Calculated properties

r2SCAN with HSE06 band edges gives substitutional F on the Se site (FSe) in olivine-type Mg₂SiSe₄ (site 4c at 0.41 0.25 0.26) an emission FWHM at 300 K for hole capture in charge state -1 of 0.48 eV.

PBE0 gives the Ge-Si pair (GeLa–SiLa) in hexagonal lanthanum oxide an E(+2/0) - E_VBM of 3.39 eV and an E(0/-2) - E_VBM of 4.89 eV.

r2SCAN+rVV10 predicts that the (010) facet of K₂Na(CO₃)(HCO₃)·2H₂O (Pnma, #62) (terminated by K over O) has an outward relaxation of surface K atoms relative to the slab center of -0.15 angstrom.

r2SCAN+rVV10 predicts that ZnSbO₂Cl (P2₁/m, #11) has an energy of exfoliation of 35.6 meV/Å^2, a per-atom exfoliation energy of 101 meV per atom, an exfoliation energy of the unrelaxed monolayer of 44.4 meV/Å^2 and a monolayer ionization energy of 7.62 eV.

r2SCAN meta-GGA predicts that the (10-10) surface of MgCN2 (P63/mmc) (ending in CN2 over 2 Mg, from the bulk band edges) has an ionisation energy of 6.47 eV.

HSE06 hybrid DFT gives the (101̄0) facet of BABF (BaAl(BO₃)F₂) (P6̄2c, #190) (terminated by half a layer of Ba over O, from the bulk band edges) an electron affinity of -1.19 eV.

r2SCAN meta-GGA gives the (101̄1) facet of MnAg₆F₁₂ (R3̄, #148) (terminated by F over Ag, F and Ag) a magnetic moment within the atomic spheres of the uppermost Mn atoms of 2.47 Bohr magnetons.

r2SCAN meta-GGA predicts that the (112̄0) facet of Nb₃Se₄ (P6₃/m, #176) (terminated by half a layer of Se over Nb) has an outward relaxation of surface Se atoms relative to the slab center of 0.12 angstrom.

r2SCAN+U predicts that the (011̄) facet of cobalt pyroborate (Co₂B₂O₅) (P1̄, #2) (terminated by O over Co) has a specific surface energy of 0.74 J m⁻².

r2SCAN with HSE06 band edges predicts that substitutional S on the O site (SO) in magnesium metaphosphate (MgP₂O₆) (C2/c, #15) (site 8f at 0.08 0.11 0.15) (remark: further charges may be stable) has a number of unpaired electrons per defect of charge +1 of 1 and a number of unpaired electrons per defect of charge 0 of 0.00.

r2SCAN+rVV10 with HSE06 band edges predicts that substitutional K on the Ba site (KBa) in B1 barium telluride (remark: further charges may be stable) has a number of unpaired electrons per defect of charge 0 of 1 and a number of unpaired electrons per defect of charge -1 of 0.00.

r2SCAN with HSE06 band edges gives substitutional La on the Ba site (LaBa) in Y₂Ba₂O₅ (C2/m, #12) an E(+1/0) - E_VBM of 4.32 eV and an E_CBM - E(+1/0) of 0.03 eV.

r2SCAN+rVV10 with HSE06 band edges gives Pb on Bi's site in BiCuS2 (Pnma) (in the growth that favours it most) a formation energy in the 0 charge state with the Fermi level at the valence band maximum of 0.90 eV and a formation energy in the -1 charge state with the Fermi level at the valence band maximum of 0.95 eV.

r2SCAN with HSE06 band edges predicts that substitutional N on the Ge site (NGe) in Ge₇Si₉ (Pm, #6) (site 1b at 0.38 0.5 1.0) has an E_ZPL (hole capture, initial charge -1) of 0.56 eV, a reorganisation energy λ for hole capture by a centre of charge -1 of 0.28 eV, an avg. phonon energy (h⁺ capture at q = -1) of 29 meV, a lower bound on the Huang–Rhys factor S for hole capture in charge state -1 of 9.9 and a classical activation barrier to radiationless hole capture at a centre of charge -1 of 0.07 eV.

r2SCAN meta-GGA gives the (103) surface of La2Sc2Sn2O (I4/mmm) (ending in ScO over Sn and, on the other side, ending in Sn over La2Sc) a mean surface energy γ of 1.18 J m⁻² and a tensile surface stress averaged over both faces and all in-plane directions of 0.8 N/m.

r2SCAN meta-GGA predicts that the (110) facet of rock-salt magnesium sulfide (terminated by MgS over MgS) has a specific surface energy of 1.04 J m⁻².

HSE06 hybrid DFT gives YTeO₆N (Cmce, #64) a theoretical energy band gap of an isolated layer of 4.74 eV.

HSE06 hybrid DFT gives the (101̄4) facet of CdMgSeS (R3m, #160) (terminated by Mg over S, from the bulk band edges) an electron affinity of 3.46 eV.

r2SCAN with HSE06 band edges predicts that interstitial N (Nᵢ) in orthorhombic magnesium tin nitride (remark: further charges may be stable) has a number of unpaired electrons per defect of charge +3 of 0.00, a number of unpaired electrons per defect of charge +2 of 1, a number of unpaired electrons per defect of charge +1 of 2 and a number of unpaired electrons per defect of charge 0 of 1.

DD-RSH-CAM predicts that a La antisite on the Zr site (LaZr) in lanthanum zirconate (La₂Zr₂O₇) (C2/m, #12) has an E(+2/+1) - E_VBM of 2.02 eV, an E_CBM - E(+2/+1) of 5.18 eV, an E(+1/-1) - E_VBM of 2.31 eV and an E_CBM - E(+1/-1) of 4.89 eV.

r2SCAN meta-GGA predicts that the (001) facet of CoFe₇ (C2/m, #12) (terminated by Fe over Fe and Co) has a work function φ of 3.86 eV.

r2SCAN+rVV10 gives C₃H₃F₃NNaO₃S (Pnma, #62) an energy of exfoliation of 9.3 meV/Å^2, a per-atom exfoliation energy of 11 meV per atom, a monolayer ionization energy of 6.66 eV and a depth of the monolayer conduction band minimum below the vacuum level of 0.34 eV.

r2SCAN meta-GGA gives a random alloy of W0.476Mo0.524Si2 (I4/mmm) an enthalpy of formation of -0.40 eV per atom.

r2SCAN with HSE06 band edges gives substitutional N on the C site (NC) in PtCs₂C₂ (P3̄m1, #164) (in the growth that favours it most) (remark: further charges may be stable) a defect formation enthalpy with the Fermi energy at midgap of -0.14 eV.

r2SCAN+rVV10 with HSE06 band edges predicts that a Si vacancy (VSi) in silicon diselenide (SiSe₂) (P2₁/c, #14) (site 4e at 0.16 0.15 0.28) (remark: further charges may be stable) has an E_ZPL (hole capture, initial charge -1) of 2.18 eV, a reorganisation energy λ for hole capture by a centre of charge -1 of 1.11 eV, an avg. phonon energy (h⁺ capture at q = -1) of 18 meV, a lower bound on the Huang–Rhys factor S for hole capture in charge state -1 of 60.7, a classical activation barrier to radiationless hole capture at a centre of charge -1 of 0.26 eV and an emission peak energy for radiative hole capture in charge state -1 of 1.07 eV.

r2SCAN meta-GGA gives the (011̄) facet of Ta₃S₅ (P1, #1) (terminated by half a layer of Ta over 5 S) a work function φ of 4.60 eV.

r2SCAN with HSE06 band edges predicts that substitutional Al on the Zn site (AlZn) in Zn₃MgS₄ (P4̄3m, #215) (in the growth that favours it most) has a defect formation enthalpy with the Fermi energy at midgap of -0.43 eV.

r2SCAN+rVV10 with HSE06 band edges predicts that substitutional Si on the As site (SiAs) in SnSr₃As₄ (Pnma, #62) (site 8d at 0.13 0.53 0.96, in the growth that favours it most) has a defect formation enthalpy with the Fermi energy at midgap of 1.48 eV.

r2SCAN meta-GGA gives the (101̄1) facet of yttrium fluoride (YF₃) (P3̄c1, #165) (terminated by 2 F over F, from the bulk band edges) an ionisation energy of 10.53 eV.

r2SCAN meta-GGA gives the (0001) facet of SnAl₂Au₂ (P6₃/mmc, #194) (terminated by half a layer of Sn over Au) a specific surface energy of 0.90 J m⁻².

HSE06 hybrid DFT gives the (101̄4) facet of SnGeTe₂ (R3̄m, #166) (terminated by SnGeTe₂ over SnGeTe₂, from the bulk band edges) an ionisation energy of 4.14 eV.

HSE06 hybrid DFT gives the (201̄) facet of ZrCuAgTe₃ (C2/m, #12) (terminated by Te over Te and Zr, from the bulk band edges) an electron affinity of 4.32 eV.